Simulation summary

Ca$_{3}$Mg$_{3}$Ga$_{8}$ (#71)
functional: DFT-r2SCAN
Im ε$_{inter}$ at ħω = 3 eV: 18
Im ε$_{inter}$ at ħω = 5 eV: 4.5

Y$_{3}$MgN (#65)
functional: DFT-r2SCAN
Im ε$_{inter}$ at ħω = 3 eV: 8.5
Im ε$_{inter}$ at ħω = 5 eV: 4.4

Ni7Cu (Fm-3m)
functional: DFT-r2SCAN
Im ε$_{inter}$ at ħω = 0.5 eV: 56
Im ε$_{inter}$ at ħω = 0.75 eV: 35
Im ε$_{inter}$ at ħω = 1 eV: 30
Im ε$_{inter}$ at ħω = 1.25 eV: 27
Im ε$_{inter}$ at ħω = 1.5 eV: 24
Im ε$_{inter}$ at ħω = 2 eV: 19

Pt2Sb (Cmc21)
functional: DFT-r2SCAN
Im ε$_{inter}$ at ħω = 0.5 eV: 66
Im ε$_{inter}$ at ħω = 0.75 eV: 54
Im ε$_{inter}$ at ħω = 1 eV: 42
Im ε$_{inter}$ at ħω = 1.25 eV: 41
Im ε$_{inter}$ at ħω = 1.5 eV: 41
Im ε$_{inter}$ at ħω = 2 eV: 34

Ca3Pd (Pnma)
functional: DFT-r2SCAN
Im ε$_{inter}$ at ħω = 0.5 eV: 81
Im ε$_{inter}$ at ħω = 0.75 eV: 46
Im ε$_{inter}$ at ħω = 1 eV: 29
Im ε$_{inter}$ at ħω = 1.25 eV: 19
Im ε$_{inter}$ at ħω = 1.5 eV: 13
Im ε$_{inter}$ at ħω = 2 eV: 6.3

HfTaB4 (Immm)
functional: DFT-r2SCAN
Im ε$_{inter}$ at ħω = 3 eV: 10
Im ε$_{inter}$ at ħω = 5 eV: 9.5

Nb$_{5}$Ru$_{6}$Cu (#71)
functional: DFT-r2SCAN
Im ε$_{inter}$ at ħω = 3 eV: 30
Im ε$_{inter}$ at ħω = 5 eV: 15

SmCuAl (#189)
functional: DFT-r2SCAN
Im ε$_{inter}$ at ħω = 3 eV: 13
Im ε$_{inter}$ at ħω = 5 eV: 7.9

La2Pd3P (Fmmm)
functional: DFT-r2SCAN
Im ε$_{inter}$ at ħω = 3 eV: 12
Im ε$_{inter}$ at ħω = 5 eV: 8.4

Ni$_{12}$GeB$_{5}$ (#71)
functional: DFT-r2SCAN
Im ε$_{inter}$ at ħω = 3 eV: 9.6
Im ε$_{inter}$ at ħω = 5 eV: 7.6

RhIn6Sb2 (P-62m)
functional: r2SCAN+rVV10
Im ε$_{inter}$ at ħω = 0.5 eV: 102
Im ε$_{inter}$ at ħω = 0.75 eV: 71
Im ε$_{inter}$ at ħω = 1 eV: 63
Im ε$_{inter}$ at ħω = 1.25 eV: 51
Im ε$_{inter}$ at ħω = 1.5 eV: 43
Im ε$_{inter}$ at ħω = 2 eV: 28

YMgAu2Al2 (P-3m1)
functional: DFT-r2SCAN
Im ε$_{inter}$ at ħω = 3 eV: 12
Im ε$_{inter}$ at ħω = 5 eV: 7.3